Simulation summary

1. Au1 La2 Sr1 (P4mm): SG4 (remark: without LO-TO splitting) highest optical phonon frequency at Γ 113 cm-1
2. ScSeF (P63/mmc): AM05 bulk modulus 104 GPa
3. Al1 Ga2 N1 Sb2 (I-4m2): DFT (r2SCAN) lowest ω_opt(Γ) (< 0 if imaginary) -231.0 cm-1
4. As1 Cu1 Se1 Sn1 (R3m): hybrid DFT (HSE06) atomic volume 24.6 Å^3/atom
5. Cl3 F3 Ra1 Sn1 (P1): DFT (r2SCAN) atomic volume 24.5 Å^3/atom
6. Br3 Cd1 Cl3 Rb1 Sb1 (P1): PBE0+SOC calculated bandgap energy 4.40 eV
7. C3 In2 N6 (C2/m), +3% [100] uniaxial strain: DFT (r2SCAN) elastic strain energy 1.757 meV/atom, tension-positive uniaxial stress 1.569 GPa
8. Mg3 N1 Sb1 (Pm-3m), at 4 GPa: PET-OMat-S (machine-learned potential) atomic volume 16.1 Å^3/atom
9. Cd1 Cs1 Li1 S2 (I-4m2): PET-OMat-S (machine-learned potential) atomic volume 26.7 Å^3/atom
10. Al1 As2 In4 Sb3 (Imm2): AM05 calculated bandgap energy 0.00 eV
11. HfTiInAl (P4mm): hybrid DFT (HSE06) ΔHf -0.32 eV atom⁻¹
12. Ag4 Ca1 Pd1 (F-43m), ε_biax = +1% in the (111) plane, all other strains zero: DFT (r2SCAN) density of states within about 0.2 eV of the Fermi energy 0.266 states/eV per atom, elastic strain energy 2.255 meV/atom, half-trace of the in-plane stress tensor (compression negative) 1.837 GPa
13. C2 N2 (Pbca), at 4 GPa: r²SCAN+D3(BJ) atomic volume 12.7 Å^3/atom
14. Co1 Mn2 Pt9 (P-3m1): PET-OMat-S (machine-learned potential) (remark: not the ground state) ΔHf -0.26 eV atom⁻¹
15. Cu1 Ge2 Pt7 (Cm): r²SCAN+rVV10 (remark: doubtful) density of states within about 0.2 eV of the Fermi energy 0.474 states/eV per atom
16. Hf1 O4 V2 (I41/amd): PET-OMat-S (machine-learned potential) atomic volume 11.0 Å^3/atom
17. Zn2STe (P3m1), +1% uniaxial strain along [11-20]: DFT (r2SCAN) atomic volume 24.1 Å^3/atom
18. Cr2In (I4/mmm): SCAN (remark: doubtful: it includes the strain energy of another functional's geometry) ΔHf 0.24 eV atom⁻¹
19. Bi1 Cu1 In2 Se2 (I-4m2): DFT (r2SCAN) ρ 6.332 g/cc, nearest-neighbor distance averaged over all atoms 2.605 angstrom, lattice parameter along the a axis 4.401 angstrom, lattice parameter c 17.88 angstrom, Bi-site bond length averaged over the 4 nearest neighbours 2.849 angstrom
20. Cs1 H5 K4 (C2/m), (001)-plane biaxial strain: -1%: DFT (r2SCAN) elastic strain energy 0.450 meV/atom, half-trace of the in-plane stress tensor (compression negative) -0.300 GPa
21. As1 Ir1 O4 (I41md): DFT (r2SCAN) ΔHf -1.00 eV atom⁻¹
22. Ge5 Sn1 (P-4m2): SOGGA atomic volume 24.4 Å^3/atom
23. Gd3GaO (P-4m2): SevenNet-l3i5 (machine-learned potential) atomic volume 21.4 Å^3/atom
24. AlPS4 (I222): HSE06+BSE ground-state direct-exciton binding energy 1.038 eV, BSE refractive index at 589 nm 2.241